First-principles data

| compound | method | remark | segregation energy referenced to the solute's lowest-energy site in bulk Ru (negative values favor segregation) [eV] |
|---|---|---|---|
| Sn diffusion along the (10-11)[1-210] symmetric tilt grain boundary in hcp Ru | DFT-r2SCAN | this method missed its lab check | -0.23 |